- KLi2ScSb2 [C2/m]: PBEsol unit-cell edge length a 7.948 Å, lattice parameter b 4.592 Å, c 8.256 Å, ρ 3.763 g/cc, mean nearest-neighbor separation 2.886 Å, avg. distance from Sc to its 12 NNs 3.061 Å
- orthorhombic Ti2Zn5Si [Pbam]: PBEsol unit-cell edge length a 5.464 Å, lattice parameter b 10.93 Å, c 3.757 Å, ρ 6.674 g/cc, mean nearest-neighbor separation 2.611 Å, shortest interatomic distance d_min 2.568 Å